At the LAK on r2SCAN geometries level, an O atom (bonded to 1 In and 2 Ga at 1.84 to 2.12 Å) (the lower in coupling of 2 such) in amorphous In-Ga-O with In:Ga = 1:2 (defect-free quenched configuration #4) (remark: such values missed their lab check; a learned potential made the glass) shows a nuclear quadrupole coupling constant C_Q of ¹⁷O of 4.46 MHz.
According to DFT-r2SCAN, an O atom (bonded to 3 In and 1 Ga; 3.45 Å from the defect) at an O vacancy (charge +2; the missing O was bonded to 1 In, 2 Ga and 1 Zn; nearest metals Zn at 2.4 Å, Ga at 2.5 Å, In at 2.8 Å, Ga at 2.9 Å and Ga at 3.5 Å) in non-crystalline In–Ga–Zn oxide with [In]:[Ga]:[Zn] = 3:2:1 (remark: such values missed their lab check; a learned potential made the glass) has a nuclear quadrupole coupling constant C_Q of ¹⁷O of -3.78 MHz and an EFG tensor asymmetry of 0.72.
At the HSE06 on r2SCAN geometries level, an O atom (bonded to 3 Zn; 2.94 Å from the defect) at interstitial H (charge +1; as a hydroxyl; nearest metals Zn at 2.3 Å, Zn at 2.4 Å, In at 2.7 Å, Zn at 2.9 Å and Zn at 3.2 Å) in amorphous In-Zn-O with In:Zn = 1:3 (remark: such values missed their lab check; a learned potential made the glass; includes a lasting rearrangement of the glass) shows a nuclear quadrupole coupling constant C_Q of ¹⁷O of -4.12 MHz.
According to DFT-r2SCAN, an O atom (bonded to 3 Ga; 2.61 Å from the defect) (the higher in coupling of 2 such) at an O vacancy holding two H (charge +2; as one H on metal and a hydroxyl; the missing O was bonded to 3 Ga; nearest metals Ga at 1.9 Å, Ga at 2.0 Å, Ga at 2.1 Å, Zn at 3.0 Å and Ga at 3.1 Å) in amorphous Ga-Zn-O with Ga:Zn = 5:1 (remark: such values missed their lab check; a learned potential made the glass) has a nuclear quadrupole coupling constant C_Q of ¹⁷O of 5.98 MHz and an EFG tensor asymmetry of 0.49.
According to HSE06 on r2SCAN geometries, an O atom (bonded to 4 In; 2.77 Å from the defect) at an O vacancy holding one H (charge -1; as H on metal; the missing O was bonded to 3 In and 1 Zn; nearest metals In at 1.9 Å, In at 2.1 Å, In at 2.6 Å, Zn at 2.7 Å and In at 2.9 Å) in amorphous In-Zn oxide (In:Zn = 2:1) (remark: such values missed their lab check; a learned potential made the glass; it may ionize in a larger cell; metals trap two of the electrons, and in HSE06 such forms are almost never as stable as charge +1) has a nuclear quadrupole coupling constant C_Q of ¹⁷O of -2.17 MHz.
At the DFT-r2SCAN level, an O atom (bonded to 2 In, 1 Ga and 1 Zn; 3.13 Å from the defect) at an O vacancy (charge 0; the missing O was bonded to 3 In and 1 Ga; nearest metals In at 1.7 Å, In at 2.3 Å, Ga at 2.5 Å, Ga at 2.8 Å and In at 2.8 Å) in non-crystalline In–Ga–Zn oxide with [In]:[Ga]:[Zn] = 2:3:1 (remark: such values missed their lab check; a learned potential made the glass) shows a nuclear quadrupole coupling constant C_Q of ¹⁷O of -3.56 MHz and an EFG tensor asymmetry of 0.69.
According to LAK on r2SCAN geometries, an O atom (bonded to 2 In and 1 Ga; 2.72 Å from the defect) at an O vacancy with one H 4.6 Å away (charge +1; as H on metal; the missing O was bonded to 1 In and 3 Zn; the metals nearest to the vacant site are Zn at 1.9 Å, Zn at 2.3 Å, In at 2.6 Å, Zn at 2.9 Å and Ga at 3.2 Å) in amorphous InGaZnO4 (cooled at 270 K/ps) (remark: such values missed their lab check; a learned potential made the glass; includes a lasting rearrangement of the glass) has a nuclear quadrupole coupling constant C_Q of ¹⁷O of 5.02 MHz.
According to DFT-r2SCAN, an O atom (bonded to 2 In and 1 Zn; 2.89 Å from the defect) at an O vacancy with one H 2.5 Å away (charge -1; as H on metal; the missing O was bonded to 3 In and 1 Zn; the metals nearest to the vacant site are In at 1.6 Å, In at 1.8 Å, Zn at 2.7 Å, In at 2.7 Å and In at 3.3 Å) in amorphous In-Ga-Zn oxide (In:Ga:Zn = 5:1:3) (remark: such values missed their lab check; a learned potential made the glass; metals trap two of the electrons, and in HSE06 such forms are almost never as stable as charge +1) has a nuclear quadrupole coupling constant C_Q of ¹⁷O of 5.31 MHz and an EFG tensor asymmetry of 0.81.
At the HSE06 on r2SCAN geometries level, an O atom (bonded to 1 Ga and 3 Zn; 3.31 Å from the defect) at interstitial H (charge -1; as a hydroxyl; nearest metals Zn at 2.2 Å, Ga at 2.5 Å, Zn at 2.5 Å, Zn at 2.7 Å and Ga at 3.0 Å) in amorphous Ga-Zn-O with Ga:Zn = 1:1 (remark: such values missed their lab check; a learned potential made the glass; metals trap two of the electrons) shows a nuclear quadrupole coupling constant C_Q of ¹⁷O of -3.00 MHz.
At the LAK on r2SCAN geometries level, an O atom (bonded to 3 In and 1 Zn; 3.28 Å from the defect) at an O vacancy holding one H (charge +1; as H on metal; the missing O was bonded to 3 In and 1 Zn; nearest metals Zn at 2.0 Å, In at 2.3 Å, In at 2.4 Å, In at 2.8 Å and In at 2.8 Å) in non-crystalline In–Ga–Zn oxide with [In]:[Ga]:[Zn] = 5:1:6 (remark: such values missed their lab check; a learned potential made the glass) shows a nuclear quadrupole coupling constant C_Q of ¹⁷O of -1.80 MHz.
At the DFT-r2SCAN level, an O atom (bonded to 2 In and 2 Zn; 3.60 Å from the defect) at an O vacancy (charge +2; the missing O was bonded to 1 In and 3 Zn; nearest metals Zn at 2.4 Å, Zn at 2.5 Å, Zn at 2.7 Å, Zn at 3.1 Å and In at 3.1 Å) in amorphous In-Zn-O with In:Zn = 1:5 (remark: such values missed their lab check; a learned potential made the glass; includes a lasting rearrangement of the glass) shows a nuclear quadrupole coupling constant C_Q of ¹⁷O of -1.75 MHz and an EFG tensor asymmetry of 0.59.
At the HSE06 on r2SCAN geometries level, an O atom (bonded to 3 Ga; 3.69 Å from the defect) at an O vacancy holding one H (charge -1; as H on metal; the missing O was bonded to 1 In and 2 Ga; nearest metals Ga at 1.7 Å, In at 1.9 Å, Ga at 2.1 Å, Ga at 3.1 Å and Ga at 3.6 Å) in amorphous In-Ga-O with In:Ga = 1:5 (remark: such values missed their lab check; a learned potential made the glass; metals trap two of the electrons, and in HSE06 such forms are almost never as stable as charge +1) shows a nuclear quadrupole coupling constant C_Q of ¹⁷O of 5.09 MHz.
According to LAK on r2SCAN geometries, an O atom (bonded to 3 In and 1 Zn; to 2 In and 1 Zn without the defect; 3.06 Å from the defect) at an O vacancy with one H 4.0 Å away (charge -1; as H on metal; the missing O was bonded to 4 In; the metals nearest to the vacant site are In at 1.7 Å, In at 1.9 Å, In at 2.0 Å, Zn at 3.7 Å and Ga at 3.8 Å) in non-crystalline In–Ga–Zn oxide with [In]:[Ga]:[Zn] = 4:1:1 (remark: such values missed their lab check; a learned potential made the glass; metals trap two of the electrons, and in HSE06 such forms are almost never as stable as charge +1) has a nuclear quadrupole coupling constant C_Q of ¹⁷O of 3.09 MHz.
At the r2SCAN with semicore states level, an O atom (bonded to 3 In and 1 Zn at 1.99 to 2.20 Å) in amorphous In-Zn-O with In:Zn = 1:1 (defect-free quenched configuration #5) (remark: such values missed their lab check; a learned potential made the glass; the sign means little, as η is near 1) shows a nuclear quadrupole coupling constant C_Q of ¹⁷O of 1.45 MHz.
According to LAK on r2SCAN geometries, an O atom (neighbours Zn at 1.86 Å (which has 4 O), Zn at 2.01 Å (5 O), In at 2.12 Å (5 O), In at 2.27 Å (5 O); 2.72 Å from the defect) at an O vacancy (charge 0; the missing O was bonded to 2 In and 2 Zn; nearest metals In at 1.6 Å, Zn at 1.9 Å, In at 2.2 Å, Zn at 2.7 Å and In at 3.8 Å) in amorphous In-Zn-O with In:Zn = 5:1 (remark: such values missed their lab check; a learned potential made the glass; it may ionize in a larger cell) has a nuclear quadrupole coupling constant C_Q of ¹⁷O of 1.11 MHz and an EFG tensor asymmetry of 0.47.
According to r2SCAN with semicore states, an O atom (bonded to 1 In, 2 Ga and 1 Zn at 1.92 to 2.29 Å) in non-crystalline In–Ga–Zn oxide with [In]:[Ga]:[Zn] = 2:1:1 (defect-free quenched configuration #8) (remark: such values missed their lab check; a learned potential made the glass) has a nuclear quadrupole coupling constant C_Q of ¹⁷O of 1.47 MHz.
At the HSE06 on r2SCAN geometries level, an O atom (bonded to 3 In; 1.80 Å from the defect) at interstitial H (charge +1; as a hydroxyl; nearest metals In at 2.5 Å, In at 2.5 Å, In at 2.8 Å, In at 3.0 Å and In at 3.1 Å) in amorphous In-Ga-O with In:Ga = 2:1 (remark: such values missed their lab check; a learned potential made the glass; the sign means little, as η is near 1) shows a nuclear quadrupole coupling constant C_Q of ¹⁷O of 2.94 MHz.
According to DFT-r2SCAN, an O atom (bonded to 4 Zn; 3.09 Å from the defect) at an O vacancy holding one H (charge +1; as H on metal; the missing O was bonded to 4 Zn; nearest metals Zn at 1.8 Å, Zn at 1.9 Å, Zn at 2.6 Å, Zn at 2.7 Å and Zn at 3.1 Å) in amorphous Ga-Zn-O with Ga:Zn = 1:5 (remark: such values missed their lab check; a learned potential made the glass) has a nuclear quadrupole coupling constant C_Q of ¹⁷O of -2.69 MHz and an EFG tensor asymmetry of 0.52.
According to LAK on r2SCAN geometries, an O atom (bonded to 4 In; 3.40 Å from the defect) at interstitial H (charge -1; as a hydroxyl; nearest metals Zn at 2.5 Å, Zn at 2.6 Å, Ga at 2.7 Å, In at 2.9 Å and Zn at 3.0 Å) in non-crystalline In–Ga–Zn oxide with [In]:[Ga]:[Zn] = 1:1:2 (remark: such values missed their lab check; a learned potential made the glass; metals trap two of the electrons, and in HSE06 such forms are almost never as stable as charge +1; includes a lasting rearrangement of the glass) has a nuclear quadrupole coupling constant C_Q of ¹⁷O of -2.35 MHz.
According to DFT-r2SCAN, an O atom (bonded to 3 In; 2.38 Å from the defect) at interstitial H (charge +1; as a hydroxyl; nearest metals In at 2.5 Å, Ga at 2.7 Å, In at 2.7 Å, In at 2.8 Å and Ga at 2.9 Å) in amorphous In-Ga-O with In:Ga = 1:1 (remark: such values missed their lab check; a learned potential made the glass) has a nuclear quadrupole coupling constant C_Q of ¹⁷O of 4.18 MHz and an EFG tensor asymmetry of 0.26.
According to LAK on r2SCAN geometries, an O atom (bonded to 1 Ga and 3 Zn; 3.25 Å from the defect) at interstitial H (charge +1; as a hydroxyl; nearest metals Zn at 2.3 Å, Zn at 2.5 Å, Ga at 2.6 Å, Zn at 2.8 Å and Ga at 2.9 Å) in amorphous Ga-Zn-O with Ga:Zn = 1:2 (remark: such values missed their lab check; a learned potential made the glass; includes a lasting rearrangement of the glass) has a nuclear quadrupole coupling constant C_Q of ¹⁷O of 2.40 MHz.
At the HSE06 on r2SCAN geometries level, an O atom (bonded to 1 In and 2 Ga; 3.83 Å from the defect) at interstitial H (charge -1; as H on metal; nearest metals Ga at 1.6 Å, Ga at 2.1 Å, In at 3.1 Å, Ga at 3.3 Å and Ga at 3.4 Å) in non-crystalline In–Ga–Zn oxide with [In]:[Ga]:[Zn] = 1:4:1 (remark: such values missed their lab check; a learned potential made the glass; usually not the lowest form at this charge; includes a lasting rearrangement of the glass) shows a nuclear quadrupole coupling constant C_Q of ¹⁷O of 6.45 MHz.
According to LAK on r2SCAN geometries, an O atom (bonded to 3 Ga; 3.80 Å from the defect) at interstitial H (charge -1; as a hydroxyl; nearest metals Ga at 2.4 Å, Ga at 2.6 Å, Ga at 2.9 Å, Zn at 3.0 Å and Ga at 3.1 Å) in amorphous Ga-Zn-O with Ga:Zn = 2:1 (remark: such values missed their lab check; a learned potential made the glass; metals trap two of the electrons) has a nuclear quadrupole coupling constant C_Q of ¹⁷O of 5.50 MHz.
According to LAK on r2SCAN geometries, an O atom (bonded to 3 Ga; 2.75 Å from the defect) at an O vacancy (charge +2; the missing O was bonded to 2 Ga; nearest metals Ga at 2.5 Å, Ga at 2.9 Å, Ga at 3.2 Å, Ga at 3.4 Å and Ga at 3.6 Å) in glassy Ga₂O₃ (remark: such values missed their lab check; a learned potential made the glass; includes a lasting rearrangement of the glass) has a nuclear quadrupole coupling constant C_Q of ¹⁷O of 6.34 MHz.
At the DFT-r2SCAN level, an O atom (neighbours Zn at 1.97 Å (which has 3 O), Zn at 1.99 Å (4 O), In at 2.12 Å (6 O), Zn at 2.15 Å (4 O); H at 2.24 Å; 2.04 Å from the defect) at an O vacancy with one H 4.2 Å away (charge -1; as H on metal; the missing O was bonded to 4 Zn; the metals nearest to the vacant site are Zn at 1.5 Å, Zn at 1.7 Å, In at 2.1 Å, Zn at 2.7 Å and Zn at 3.3 Å) in amorphous In-Ga-Zn oxide (In:Ga:Zn = 1:1:4) (remark: such values missed their lab check; a learned potential made the glass; it may ionize in a larger cell; metals trap two of the electrons, and in HSE06 such forms are almost never as stable as charge +1) shows a nuclear quadrupole coupling constant C_Q of ¹⁷O of 1.97 MHz and an EFG tensor asymmetry of 0.57.
According to DFT-r2SCAN, an O atom (bonded to 1 In and 2 Ga; 3.99 Å from the defect) at an O vacancy holding two H (charge +2; as one H on metal and a hydroxyl; the missing O was bonded to 2 Ga and 2 Zn; nearest metals Zn at 1.5 Å, Ga at 1.9 Å, Zn at 2.2 Å, Ga at 2.3 Å and Ga at 3.3 Å) in non-crystalline In–Ga–Zn oxide with [In]:[Ga]:[Zn] = 1:3:2 (remark: such values missed their lab check; a learned potential made the glass) has a nuclear quadrupole coupling constant C_Q of ¹⁷O of 5.44 MHz and an EFG tensor asymmetry of 0.34.
At the r2SCAN with semicore states level, an O atom (bonded to 2 In and 2 Zn at 1.88 to 2.22 Å) in non-crystalline In–Ga–Zn oxide with [In]:[Ga]:[Zn] = 2:1:3 (defect-free quenched configuration #3) (remark: such values missed their lab check; a learned potential made the glass) shows a nuclear quadrupole coupling constant C_Q of ¹⁷O of 3.26 MHz.
According to LAK on r2SCAN geometries, an O atom (bonded to 2 In and 2 Zn at 2.08 to 2.20 Å) in amorphous In-Zn-O with In:Zn = 1:2 (defect-free quenched configuration #6) (remark: such values missed their lab check; a learned potential made the glass) has a nuclear quadrupole coupling constant C_Q of ¹⁷O of -2.58 MHz.
At the HSE06 on r2SCAN geometries level, an O atom (bonded to 2 In and 1 Ga; 2.59 Å from the defect) at interstitial H (charge -1; as a hydroxyl; nearest metals Zn at 2.5 Å, In at 2.6 Å, In at 2.8 Å, In at 2.9 Å and In at 3.3 Å) in non-crystalline In–Ga–Zn oxide with [In]:[Ga]:[Zn] = 10:1:1 (remark: such values missed their lab check; a learned potential made the glass; it may ionize in a larger cell; metals trap two of the electrons, and in HSE06 such forms are almost never as stable as charge +1) shows a nuclear quadrupole coupling constant C_Q of ¹⁷O of 5.17 MHz.
At the DFT-r2SCAN level, an O atom (bonded to 3 In and 1 Zn; 2.87 Å from the defect) at an O vacancy (charge +2; the missing O was bonded to 2 In, 1 Ga and 1 Zn; nearest metals Zn at 2.3 Å, In at 2.5 Å, In at 2.7 Å, Ga at 2.9 Å and In at 3.1 Å) in non-crystalline In–Ga–Zn oxide with [In]:[Ga]:[Zn] = 3:1:1 (remark: such values missed their lab check; a learned potential made the glass) shows a nuclear quadrupole coupling constant C_Q of ¹⁷O of 1.50 MHz and an EFG tensor asymmetry of 0.66.